| formula | space group | system | theory | result | expt. |
|---|---|---|---|---|---|
| B2O3 | P61 | - | r2SCAN | ρ 3.22 g/cm³; signed distance to the hull of all other phases (positive above) 86 meV per atom; cohesion energy 6.64 eV/atom | B2O3 (amorphous): density = 1.84 g/cm³ (commercial glass, from specific gravity); B2O3 (phase not stated): cohesive energy = 3145.7 kJ/mol (298 K, enthalpy of atomisation at 298.15 K) |
| ULi₄O₅ | I4/m | - | r2SCAN | ρ 5.78 g/cm³; signed distance to the hull of all other phases (positive above) -21 meV per atom; cohesion energy 5.31 eV/atom | - |
| LiSc2O3 | I41/amd | - | r2SCAN | ρ 3.94 g/cm³; signed distance to the hull of all other phases (positive above) 24 meV per atom; cohesion energy 6.24 eV/atom; D(E_F) 0.19 per eV per atom | - |
| GaAc₃O₆ | R3̄ | spin-paired calculation | r2SCAN | ρ 8.21 g/cm³; cohesion energy 6.15 eV/atom | - |
| BaK | P3̄m1 | - | r2SCAN | ρ 2.04 g/cm³; cohesion energy 1.43 eV/atom; D(E_F) 0.83 per eV per atom | - |
| GaLiSe₂ | Pna2₁ | - | r2SCAN | ρ 4.16 g/cm³; signed distance to the hull of all other phases (positive above) -81 meV per atom; cohesion energy 3.42 eV/atom | density = 4.24 g/cm³ (single crystal, calculated from X-ray cell) |
| ScLiO₂ | Fd3̄m | - | r2SCAN | ρ 3.40 g/cm³; signed distance to the hull of all other phases (positive above) 50 meV per atom; cohesion energy 6.02 eV/atom | - |
| SmBiP₂O₈ | P2₁ | - | r2SCAN | ρ 6.26 g/cm³; signed distance to the hull of all other phases (positive above) -1 meV per atom | - |
| LaSbSe | I4/mmm | - | r2SCAN+rVV10 | ρ 6.73 g/cm³; signed distance to the hull of all other phases (positive above) 20 meV per atom; cohesion energy 5.00 eV/atom; D(E_F) 0.09 per eV per atom | - |
| CaLi₂N₂ | I4/mmm | - | r2SCAN | ρ 2.85 g/cm³; cohesion energy 3.40 eV/atom | - |
| GaMgSbSe | Pmn2₁ | - | PBE | ρ 4.25 g/cm³; signed distance to the hull of all other phases (positive above) 87 meV per atom; cohesion energy 2.99 eV/atom | - |
| NaBP2O7 | Aem2 | - | r2SCAN+rVV10 | ρ 2.19 g/cm³; signed distance to the hull of all other phases (positive above) 49 meV per atom; cohesion energy 5.57 eV/atom | - |
| InYTe₂ | R3̄m | - | rev-vdW-DF2 | ρ 5.71 g/cm³; signed distance to the hull of all other phases (positive above) -18 meV per atom | - |
| Th2PoO6 | Imm2 | - | r2SCAN | ρ 9.85 g/cm³; cohesion energy 6.58 eV/atom | - |
| NbK₂OBr₅ | P4mm | - | r2SCAN+rVV10 | ρ 3.93 g/cm³; signed distance to the hull of all other phases (positive above) 117 meV per atom; cohesion energy 3.75 eV/atom; D(E_F) 0.30 per eV per atom | - |
| Au₄Ca₂Ba | Immm | - | r2SCAN | ρ 8.96 g/cm³; cohesion energy 3.68 eV/atom; D(E_F) 0.383 per eV per atom | - |
| Pb₁₂RuLa₄ | Im3̄m | spin-paired calculation | r2SCAN | ρ 10.44 g/cm³; cohesion energy 3.69 eV/atom; D(E_F) 0.583 per eV per atom | - |
| SnThBa₂O₆ | C2/m | - | r2SCAN+rVV10 | ρ 7.46 g/cm³; signed distance to the hull of all other phases (positive above) 32 meV per atom; cohesion energy 6.27 eV/atom | - |
| ScNi4In | F-43m | - | r2SCAN+rVV10 | ρ 8.30 g/cm³; signed distance to the hull of all other phases (positive above) -60 meV per atom; cohesion energy 4.82 eV/atom; D(E_F) 0.73 per eV per atom | - |
| V₂UO₈ | C2/m | - | r2SCAN+rVV10 | ρ 5.53 g/cm³; signed distance to the hull of all other phases (positive above) 40 meV per atom; cohesion energy 6.25 eV/atom | V2UO8 (orthorhombic, Pnma): density = 4.43 g/cm³ (experimental density) |
| Ni₃Ho₂B₆ | Cmmm | - | r2SCAN | ρ 8.33 g/cm³; signed distance to the hull of all other phases (positive above) -5 meV per atom; D(E_F) 0.31 per eV per atom | - |
| Sn₂CuTl₃S₆ | P6₃ | - | r2SCAN | ρ 6.39 g/cm³; signed distance to the hull of all other phases (positive above) 37 meV per atom; cohesion energy 3.32 eV/atom | - |
| GaCuPdRh | F4̄3m | - | PBEsol | ρ 10.81 g/cm³; D(E_F) 0.20 per eV per atom | - |
| PtK₃H₆ | Fm3̄m | - | r2SCAN | ρ 3.37 g/cm³; signed distance to the hull of all other phases (positive above) 123 meV per atom; cohesion energy 2.55 eV/atom; D(E_F) 0.16 per eV per atom | - |